Calculated properties

Ti(OiPr)4 adsorbed on fluorinated monoclinic HfO2(-111), with 18.3 F per nm², molecularly adsorbed at 0.57 per nm² by r2SCAN+rVV10 (remark: the surface is metastable, as it has a lower form; a bond of the surface opens) -> d_min(O_ads-Hf_surf) 2.16 Å, largest-magnitude change in Ti-O bond length on adsorption (signed) 0.142 Å, largest-magnitude change in C-O bond length on adsorption (signed) 0.085 Å, largest-magnitude change in C-H bond length on adsorption (signed) -0.020 Å